First-principles data

We ran PBEsol on zinc-blende indium monoarsenide (space group F$\bar{4}$3m) and found that its lattice constant a is 6.092 Å, its density is 5.575 g/cm³, its mean distance to the nearest neighbour is 2.638 Å and its mean distance from In to its 4 nearest neighbours is 2.638 Å. In experiments on it, a = 6.048 Å (zincblende, 298 K) and the density is 5.5 g/cm³ (solid at its melting point).